Calculated properties

When B2 InY is calculated with r2SCAN, the crystal density is 6.39 g/cm3, the energy relative to the most stable decomposition products is 17 meV/atom, the E_coh is 3.86 eV/atom and the D(EF) is 0.46 per eV per atom.